First-principles data

Calculations on an isolated neutral He–Tl atom pair (pair energy minus the sum of the isolated-atom energies, lowest state found) with scalar-relativistic ωB97M-V (remark: not checked against measurements) yield a potential energy of interaction with the atoms 0.1 Å apart of 9837.8 eV, a potential energy of interaction with the atoms 0.125 Å apart of 6696.1 eV, a potential energy of interaction with the atoms 0.15 Å apart of 4760.2 eV, a potential energy of interaction with the atoms 0.2 Å apart of 2645.8 eV, a potential energy of interaction with the atoms 0.25 Å apart of 1634.5 eV and a potential energy of interaction with the atoms 0.3 Å apart of 1085.2 eV.
With scalar-relativistic r²SCAN, we obtain for an isolated neutral As–Rh atom pair (pair energy minus the sum of the isolated-atom energies, lowest state found) (remark: not checked against measurements) a potential energy of interaction with the atoms 0.3 Å apart of 9236.0 eV, a potential energy of interaction with the atoms 0.35 Å apart of 6160.2 eV, a potential energy of interaction with the atoms 0.4 Å apart of 4302.6 eV, a potential energy of interaction with the atoms 0.45 Å apart of 3112.3 eV, a potential energy of interaction with the atoms 0.5 Å apart of 2220.2 eV and a potential energy of interaction with the atoms 0.6 Å apart of 1180.3 eV.